Calculated properties

| formula | symmetry | system | theory | remark | result |
|---|---|---|---|---|---|
| Hg2ISb | I-42d, no. 122 | - | r2SCAN+rVV10 | - | density 7.12 g/cm³; energy above competing phases 92 meV/atom; cohesive energy 1.51 eV/atom |
| CsNb6S8 (cesium niobium sulfide) | P-6, no. 174 | - | r²SCAN | - | logarithmic mean energy of the phonons that couple in r2SCAN 13.9 meV; London penetration depth without defects in r2SCAN 110 nm; coherence length without defects in r2SCAN 519 nm; spread of the superconducting gap over the Fermi surface in r2SCAN 82 %; product of λ and the phonons' mean square energy in r2SCAN 139 meV² |
| C4Na3S | Immm, no. 71 | (001) face | r²SCAN | - | surface energy 0.20 J/m² |
| IrLaRu3Sn6Te6 | R3, no. 146 | - | r²SCAN | - | bulk modulus 85 GPa |
| LiAu5Si (lithium gold silicide) | P4/mmm, no. 123 | - | r²SCAN | - | spin polarisation of the current, negative for the minority spin 0.00 %; lowest plasma frequency of any direction 7.00 eV; highest plasma frequency of any direction 7.01 eV; resistivity times mean free path 11.4 10⁻¹⁶ Ω m²; resistivity times mean free path, along the best axis 11.3 10⁻¹⁶ Ω m²; resistivity times mean free path, along the worst axis 11.6 10⁻¹⁶ Ω m² |
| KAg intermetallic | Pm-3m, no. 221 | - | r²SCAN | - | volume 33.1 Å³ per atom |
| As2Nb3Te2 | R3m, no. 160 | - | isotropic Eliashberg theory in r2SCAN | - | superconducting temperature by isotropic Eliashberg theory 2.5 K |
| SrNd2B15H2 | P4/mmm | - | r²SCAN | - | density 4.37 g/cm³; energy above competing phases 23 meV/atom; states at Fermi level 0.08 per eV per atom |
| Zr5Ge3 | P63/mcm | (10-12) surface | r²SCAN | - | surface energy 1.78 J/m² |
| C3Si | C2/m, no. 12 | - | r²SCAN | - | volume 16.6 Å³ per atom |
| Sb2Se5Sn2 | P-3m1, no. 164 | - | HSE06+D3 | - | theoretical band gap 0.27 eV |
| LiLuMg18S4Se16 | P4/m, no. 83 | - | r2SCAN+rVV10 | - | volume 19.8 Å³ per atom |
| AgNaO8Sc2Zn4 | R-3m, no. 166 | temperature: 300 | Boltzmann equation in r2SCAN | - | mean lattice thermal conductivity at 300 K by the Boltzmann equation in r2SCAN 12.19 W/(m K); lattice thermal conductivity in its worst direction at 300 K by the Boltzmann equation in r2SCAN 3.76 W/(m K); ratio of the best direction's lattice thermal conductivity to the worst's at 300 K by the Boltzmann equation in r2SCAN 4.37; mean width of the phonons, as a share of their frequency, at 300 K by the Boltzmann equation in r2SCAN 1.61 %; share of the lattice thermal conductivity that is tunnelling between modes at 300 K by the Boltzmann equation in r2SCAN 2.41 % |
| tungsten aluminium boride MAB phase | - | (150) face | PBEsol | - | work function 4.63 eV |
| Ca4CdO5 | I4/m | - | r²SCAN | - | bulk modulus 122 GPa |
| Gd2Te2O7 | Fd-3m | - | r²SCAN | the magnetic order is undecided | net moment 0.00 μB per atom |
| BaCaCd2Sn2P4 | R3m | - | r²SCAN | - | shear modulus 35 GPa; Young's modulus 85 GPa |
| La5Sn2O12 (lanthanum tin oxide) | C2/m, no. 12 | - | r²SCAN | - | theoretical band gap 0.00 eV |
| Cl3Hf2K6Te6Ti | P-31m, no. 162 | - | r2SCAN+rVV10 | the magnetic order is undecided | largest atomic moment 1.56 μB; magnetisation 0.00 T |
| C16H20B2N2 | P-1, no. 2 | - | HSE06 | - | theoretical least direct gap 2.75 eV |
| AlSi3C3N | P3m1 | temperature: 300 | r²SCAN | - | lattice thermal conductivity along c at 300 K by the Boltzmann equation in r2SCAN 225.91 W/(m K) |
| MgZn3Se4 (magnesium zinc selenide) | P-43m, no. 215 | temperature: 300 | Boltzmann equation in PET-MAD, on a structure that the potential relaxed and DFT didn't | - | share of the lattice thermal conductivity that is tunnelling between modes at 300 K by the Boltzmann equation in a learned potential 1.60 %; share of the heat-carrying phonons' scattering that is by four-phonon collisions at 300 K by the Boltzmann equation in a learned potential 15.6 %; free path beyond which half of the heat is carried at 300 K by the Boltzmann equation in a learned potential 113.7 nm; lattice thermal conductivity along a at 300 K by the Boltzmann equation in a learned potential 14.50 W/(m K); lattice thermal conductivity along b at 300 K by the Boltzmann equation in a learned potential 14.50 W/(m K); lattice thermal conductivity along c at 300 K by the Boltzmann equation in a learned potential 14.50 W/(m K) |
| YZrONS | P-3m1 | - | r²SCAN | - | density 5.20 g/cm³; energy above competing phases 21 meV/atom; cohesive energy 6.81 eV/atom |
| In2PTe | P-3m1, no. 164 | - | an independent-particle absorption spectrum (r2SCAN+rVV10, shifted to HSE06's gap) | - | theoretical height of the onset of absorption above the band gap 0.26 eV; birefringence at 589 nm 0.600; refractive index at 589 nm 3.83 |
| HgCd2 intermetallic | I4/mmm, no. 139 | - | r2SCAN+rVV10 | - | plasma frequency along a 8.14 eV; plasma frequency along b 8.14 eV; plasma frequency along c 7.77 eV; highest plasma frequency of any direction 8.14 eV |
| B24H4La3Sr2 | I4/mmm, no. 139 | - | r2SCAN, for the best-conducting or the mean polarisation | - | energy of the lowest plasmon for the best-conducting or the mean polarisation 1.56 eV |
| MgBe3Se4 | I-42m | - | HSE06 | - | theoretical band gap 3.51 eV |
| wurtzite-stannite Cu2ZnGeS4 | Pmn21 | - | HSE06 | - | energy of formation -0.58 eV per atom |
| SrPb3Cu8O8 | P-1 | temperature: 300 | Boltzmann equation in r2SCAN+U | - | mean lattice thermal conductivity in r2SCAN+U at 300 K 1.42 W/(m K); lattice thermal conductivity in its worst direction at 300 K by the Boltzmann equation in r2SCAN+U 1.22 W/(m K); ratio of the best direction's lattice thermal conductivity to the worst's at 300 K by the Boltzmann equation in r2SCAN+U 1.42; mean width of the phonons, as a share of their frequency, at 300 K by the Boltzmann equation in r2SCAN+U 2.98 %; share of the lattice thermal conductivity that is tunnelling between modes at 300 K by the Boltzmann equation in r2SCAN+U 22.53 % |
| CuCdPtO4 (copper cadmium platinum oxide) | P2/m, no. 10 | - | r2SCAN+rVV10 | - | volume 11.7 Å³ per atom |
| Al3CrO6 (aluminum chromium oxide) | R3, no. 146 | - | r2SCAN+U | - | energy of formation -3.13 eV per atom |
| Sr5Ca4MgTe10 | P-1 | - | r²SCAN | - | volume 34.4 Å³ per atom |